Computed values

[PBEsol on r2SCAN+rVV10 geometries] Ca-doped BaTiO3 perovskite (5 Ca replacing Ba per 8 f.u.), single SQS, fully relaxed, space group Pmm2, pseudocubic a ≤ b ≤ c (remark: not checked against measurements): ⟨Z*aa⟩ of Ti = 6.70 e, bb component of the Born effective charge tensor averaged over Ti sites = 6.74 e, mean Z*cc(Ti) = 5.35 e, ⟨Z*aa⟩ of O = -3.10 e, bb component of the Born effective charge tensor averaged over O sites = -3.12 e, mean Z*cc(O) = -2.69 e
[r2SCAN+rVV10] short-circuited Ru(0001)/Hf0.5Zr0.5O2(111)/Ru(0001) capacitor with a polar Pca2_1 film, 6 cation planes thick, ordered alloy, hcp Ru strained to fit the film, abrupt single-domain model, polarization counted from cubic fluorite, with 1 O removed for each outermost cation at its top interface (remark: not checked against measurements; such voltages were far off in lab checks, mostly with the wrong sign): built-in potential Vbi (n-type Schottky barrier at the top electrode minus that at the bottom, at D = 0) = -0.35 V
[PBE0-D3(BJ)//ωB97X-D3(BJ)] gas-phase ion-pair formation e⁻ + B(allyl)Cl2 → B(allyl)Cl⁺ + Cl⁻ + e⁻ (remark: not checked against measurements): thermochemical threshold at 0 K = 8.13 eV
[r2SCAN+rVV10] bare (110) face of molybdenum, MoCl5 adsorbed on a full inhibitor layer of HCOOH (bound by HCOOH → CHO2* + ½ H2; 7.2 per nm²), 1.54 nm² of surface per supercell (remark: the adsorbed precursor is ionized, so this holds only at about one per cell): shortest distance from the molecule's Cl to an inhibitor's H = 2.62 Å, vertical position of the precursor's Mo atom relative to the topmost non-hydrogen atom of the unperturbed layer, positive above = 3.3 Å, net Bader charge of the adsorbed molecule = -0.79 e
[r2SCAN on r2SCAN+rVV10 geometries] amorphous Si42C10O64 cell representing H-free SiOC with 9 at.% C, reaction Si-O + H2O → Si-OH + H-O of one molecule with one Si-O bond, at a typical Si–O–Si linkage of 129°, breaking bond 1.61 Å, target Si bonded to 4 O, leaving O to 2 Si (remark: not checked against measurements; the glass is a bond-switching model): E(pre-reaction complex) − E(empty glass) − E(free molecule) = -0.32 eV
[HISS] InGaZnO4 [P2/m, no. 10], defect pair of a gallium-on-zinc antisite and an oxygen vacancy, cation-ordered structure, O site coordinated by 3 In + 1 Zn (mean distance 2.12 Å), total magnetic moment 0 μB for q = +3 and 1 μB for q = +2 (remark: one charge is never the lowest (negative U); the pair isn't bound at some charges; such barriers missed their lab check, and real ones can be far lower): classical barrier for hole capture at charge state +2 (configuration-coordinate diagram) = 0.98 eV
[RPBE//rev-vdW-DF2] dissociation step *CH3CH2C(O)CCHCHC → *CH3CH2CO + *CCHCHC on the (0001) facet of Co: intrinsic activation energy of the surface step, from the adsorbed reactant = 0.47 eV
[HSE06+D3(BJ)//r2SCAN+rVV10] 6-atom iridium cluster adsorbed on the α-cristobalite SiO2(101) surface bearing 2.4 trimethylsiloxy and 2.4 OH groups per nm², lowest-energy isomer identified, without surface reaction (remark: the same calculation in r2SCAN+rVV10 missed its lab check; may include a change of the surface itself; an atom lies within the surface; rests on an intact structure that is metastable against reacting with the surface): cluster binding energy per atom vs. separated adatoms on the surface (positive = bound) = 2.19 eV, per-atom atomisation energy of the adsorbed cluster into gas-phase atoms, leaving the clean slab = 3.85 eV, fragmentation energy, N → 4 + 2 atoms, both fragments adsorbed = 4.15 eV
[ωB97M-V//ωB97X-D3(BJ)] the gas-phase ligand exchange WF6 + TiCl4 → WClF5 + TiCl3F (remark: not checked against measurements): relative enthalpy ΔH of the singlet TS in step 2 of 2 at 298 K (separated reactants as zero) = 58.1 kJ mol⁻¹
[HSE06] m-HfO2, strontium substituting for hafnium, total spin moment of 2 μB in the +2 charge state and 1 μB in the +1 charge state, with a metastable structure in the +1 charge state: configuration coordinate displacement ΔQ for the +2/+1 transition = 3.04 amu^½ Å, ΔR_max between charge states +2 and +1 = 0.34 Å
[ωB97M-V/SMD//B3LYP-D4] oxidation of the Si-H bond in the SiGe cluster model Si(GeH3)3-H by aqueous peracetic acid, one-step oxidation, [etchant] = 1 M, 3 extra explicit H2O (remark: this method missed its lab check; probably too high, as this functional overestimates saddles with a long O-O bond): Gibbs energy of the transition state relative to the separated reactants (Si-O forms, H-O forms, Si-H breaks, O-O breaks and H transfer, 25 °C) = 141.2 kJ/mol
[r2SCAN-D4//ωB97X-D3(BJ)] the gas-phase dissociation ClCO → CO + Cl (remark: not checked against measurements): bond dissociation energy D_0 = 0.79 eV
[transition-state theory on rev-vdW-DF2//r2SCAN+rVV10] bare (0001) face of ruthenium, reaction Ru(tmm)(CO)3 → C7H5O3Ru* + H* (by C-H scission; Ru(tmm)(CO)3 = tricarbonyl(trimethylenemethane)ruthenium) at a full inhibitor layer of C6H6 (bound by C6H6 → C6H6*; 2.5 per nm²), at a gas pressure of 10 Pa, in a 1.57 nm² simulation cell (remark: not checked against measurements; an inhibitor lifts off the surface, over an unknown barrier; from a constrained structure, not a true saddle; includes a rearrangement of the surface; the inhibitors move aside, over an unknown barrier; the top may be a constrained point on the way into the layer; with estimated vibrations): activation energy of the reaction from the adsorbed state, from the local Arrhenius slope at 250 °C = 1.21 eV, log10[k(250 °C)/s⁻¹] for the adsorbed precursor state reacting = 0.4, log10 of the rate constant of the reverse reaction in s⁻¹ at 250 °C = -14.9, log10 of the fraction of impinging molecules that react at 250 °C = -14.0
[optB88-vdW//r2SCAN+rVV10] bare (111) face of copper, reaction SiH3(NiPr2) → SiH2(NiPr2)* + H* (SiH3(NiPr2) = (diisopropylamino)silane) at a full inhibitor layer of butanethiol (bound by BuSH → C4H9S* + ½ H2; 6.1 per nm²), less one molecule per cell,, 1.48 nm² of surface per supercell (remark: not checked against measurements): ΔETS (vs. separated reactants) = 1.83 eV, reaction barrier from the adsorbed state = 2.57 eV, reaction energy from the separated reactants to the adsorbed products = 1.35 eV
[ωB97M-V//ωB97X-D3(BJ)] gaseous SiCl3CH2SiCl2 (remark: not checked against measurements): EA_ad = 2.83 eV
[r2SCAN+rVV10] Si0.5Ge0.5(100)-(2×1):H (1 H per dimer atom), tetrakis(dimethylamido)hafnium adsorbed, 1.22 nm² of surface per supercell (remark: one random arrangement of the alloy): closest approach of the molecule's Hf to any surface H atom = 3.10 Å
[HSE06] (Fe_Ga + H) near the a-SiO2/a-InGaZnO4 interface (model 2), at a depth of 4.1 Å in amorphous InGaZnO4 from interface 1 (remark: one site in one model): net spin moment, q = +2 = 4 Bohr magnetons, Hirshfeld spin population of the most spin-polarized atom, Fe, charge state +2 = 3.38 Bohr magnetons
[B2GP-PLYP-D3(BJ)//ωB97X-D3(BJ)] gas-phase dissociative electron attachment e⁻ + Hf(OMe)4(NCMe) → Hf(OMe)3(NCMe) + OCH3⁻, NCMe: acetonitrile (remark: not checked against measurements): thermochemical threshold at 0 K = 2.88 eV
[rev-vdW-DF2] Al_4 on clean Ge(100)-p(2×2) with buckled dimers, lowest-energy isomer identified, without surface reaction (remark: the same calculation in r2SCAN+rVV10 missed its lab check): cluster binding energy per atom vs. separated adatoms on the surface (positive = bound) = 0.48 eV, energy per atom relative to the bulk metal = 0.23 eV, per-atom atomisation energy of the adsorbed cluster into gas-phase atoms, leaving the clean slab = 3.11 eV, fragmentation energy, N → 2 + 2 atoms, both fragments adsorbed = -0.57 eV
[r²SCAN] wurtzite GaN [P63mc, no. 186], defect pair of arsenic substituting for nitrogen and a native gallium interstitial, charge +3, atom: As with 5 Ga at 2.29 to 2.46 Å, part of the defect: ground-state partial charge on arsenic from Bader analysis = -0.93 e
[rev-vdW-DF2] reaction C2H2* → 2 CH* on Si-terminated tetragonal MoSi2(112) precovered with 7.3 Si per nm², slab area 1.24 × 10⁻¹⁴ cm² per cell (remark: not checked against measurements; the surface itself rearranges; the layer rearranges into a lower form than its reference; the search may have missed a lower arrangement of the layer): energy change of the surface reaction, each species adsorbed on its own = 0.29 eV
[CCSD(T) with measured sublimation enthalpies and rev-vdW-DF2's formation energy of the solid] reaction 2 Ni(Me-amd)2(g) + SiH2Cl2(g) → Ni2Si(s) + 3 HMe-amd(g) + CH3NCCH2(g) + HCN(g) + 2 HCl(g), HMe-amd: N,N'-dimethylacetamidine, Me-amd: N,N'-dimethylacetamidinate: change in enthalpy on reaction, ΔH, at 298 K = 1.10 eV
[HSE06-D3(BJ)//r2SCAN+rVV10] Si(100)-(2×1), with one Cl on each dimer atom, etch step (*Ge)(*Si)(*SiCl)SiCl → the surface without it + SiCl2(g) (SiCl2 leaving, with its neighbour's Cl; Ge in place of one of the site's Si neighbours), 1.18 nm² cell (remark: not checked against measurements; for the first to leave a perfect terrace): ΔE_rxn (to adsorbed products) = 4.83 eV
[r²SCAN] an O vacancy with added NH near the interface of amorphous Al2O3 on amorphous InGaZnO4, 6.4 Å into the amorphous InGaZnO4 from interface 1 (remark: one site in one model; a metastable level in HSE06; the glass itself may hold the carrier; the passivant doesn't stay bonded at the defect; the same calculation in HSE06 missed its lab check): Et − Ev (+2/+1), a-InGaZnO4 = 1.06 eV